Simulation summary

compound, space group, functional, average Ba nearest-neighbor distance [Å]
Ba2Sr2AsBiO, Imm2, HSE06 hybrid DFT, 2.896